1. ordered In$_{0.5}$Ga$_{0.5}$S in P6$_{3}$mc, -1.5% biaxial strain in the (0001) plane: PBE+D3(BJ) electron effective mass 0.18 m_e
2. Ti2AlC MAX phase in P63/mmc: r2SCAN (remark: doubtful: it includes the strain energy of another functional's geometry) heat of formation -0.81 eV atom⁻¹
3. Gd$_{5}$Pb$_{3}$Sn in P6$_{3}$/mcm: PBE+U net magnetic moment μ 4.17 μB per atom
4. ordered Ta$_{0.2}$Nb$_{0.8}$N in Cm, +3% biaxial strain in the (001) plane: r2SCAN volume 11.3 Å3/atom
5. CuZn$_{2}$ScS$_{4}$ in I$\bar{4}$2m: PET-MAD-S 1.6 (machine-learned potential) heat of formation -1.18 eV atom⁻¹
6. PbZnSSe in Pmm2: PET-MAD-S 1.6 (machine-learned potential) heat of formation -0.59 eV atom⁻¹
7. MgZn$_{2}$Te$_{3}$ in Imm2, +3% biaxial strain in the (001) plane, other dimensions held: PBEsol frequency of the lowest Γ-point optical mode (negative values denote imaginary frequencies) 54.47 cm-1
8. NbMoPt$_{4}$Si$_{6}$ in Pm, -1.5% uniaxial strain along [010]: PBE DOS within ~0.4 eV of E$_{F}$ 0.237 states/eV per atom, energy difference ΔE with respect to the unstrained lattice 2.045 meV atom⁻¹, uniaxial stress σ (positive in tension) -2.901 GPa
9. Sn$_{3}$Pb$_{5}$Se$_{7}$Te in Pm: rev-vdW-DF2 calculated VBM–CBM gap 0.24 eV
10. Ca2AsVO6 in I4/m: LDA net magnetic moment μ 0.00 μB per atom
11. ordered ZnS$_{0.5}$Se$_{0.5}$ in P3m1, +4.5% biaxial strain in the (0001) plane, other dimensions held: HSE06@PBE calculated minimum direct band gap 2.275 eV
12. Co$_{3}$PtGeSi$_{3}$ in Pm: PBEsol heat of formation -0.59 eV atom⁻¹
13. zinc-blende ZnTe, +2.4% biaxial strain in the (001) plane, other dimensions held: SevenNet-0 (machine-learned potential) energy difference ΔE with respect to the unstrained lattice 9.305 meV atom⁻¹, half-trace of the in-plane stress tensor (compression negative) 2.002 GPa
14. YSc$_{3}$Al$_{2}$N$_{6}$ in P3m1, P3m1 order with 8% unlike pairs: PBE volume 11.0 Å3/atom
15. ordered ZrS$_{1.5}$Te$_{0.5}$ in P3m1, -3% biaxial strain in the (0001) plane: LDA DOS within ~0.2 eV of E$_{F}$ 0.530 states/eV per atom
16. Mo$_{3}$IrCuAl$_{3}$ in P3m1, +2% biaxial strain in the (0001) plane: PBE DOS within ~0.2 eV of E$_{F}$ 0.540 states/eV per atom, energy difference ΔE with respect to the unstrained lattice 12.11 meV atom⁻¹, half-trace of the in-plane stress tensor (compression negative) 5.828 GPa
17. WMo$_{2}$ in Fmmm, -2% uniaxial strain along [010]: MACE-MPA-0 (machine-learned potential) volume 15.7 Å3/atom
18. Ga$_{2}$AlN$_{3}$ in Cc, -3% biaxial strain in the (001) plane: vdW-DF-cx electron effective mass 0.22 m_e
19. WSSe in R3m, -0.75% biaxial strain in the (0001) plane: PBE+D3(BJ) energy difference ΔE with respect to the unstrained lattice 1.830 meV atom⁻¹, half-trace of the in-plane stress tensor (compression negative) -2.045 GPa
20. Al$_{3}$AsSb$_{2}$ in P3m1, -3% biaxial strain in the (10-10) plane, other dimensions held: PET-OMAD-S (machine-learned potential) frequency of the lowest Γ-point optical mode (negative values denote imaginary frequencies) 36.93 cm-1
21. Mg$_{2}$AuCu$_{3}$ in R$\bar{3}$m, +0.75% biaxial strain in the (0001) plane: PBE length of lattice vector a 5.036 Å, lattice constant c 13.00 Å, density ρ 7.609 g/cc, average nearest-neighbor distance ⟨d$_{NN}$⟩ 2.682 Å, smallest first-neighbour distance of gold 2.609 Å, distance from gold to the furthest atom in its first coordination sphere 2.963 Å
22. ordered Ge$_{0.5}$Si$_{0.5}$O$_{2}$ in Cmmm, on the lattice of SnSiO4: RPBE+U calculated VBM–CBM gap 0.71 eV
23. ScGe2SbTe5 in P3m1: HSE03 calculated minimum direct band gap 0.589 eV
24. ordered LaAg$_{2}$Mg$_{0.5}$Cd$_{0.5}$ in P4/mmm: PBEsol volume 22.6 Å3/atom